First-principles data

We ran PBEsol on MnHgF$_{2}$ in C2/m and found that its d$_{min}$(Hg–first shell) is 3.300 Å and its d$_{max}$ from Hg to its first coordination shell is 3.568 Å.
When MgZn$_{3}$Hg$_{2}$Te$_{6}$ in C2 is calculated with HSE06, the d$_{min}$(Hg–first shell) is 2.825 Å and the d$_{max}$ from Hg to its first coordination shell is 2.834 Å.
We ran PBEsol on HgAsP in C2 and found that its d$_{min}$(Hg–first shell) is 2.778 Å and its d$_{max}$ from Hg to its first coordination shell is 3.256 Å.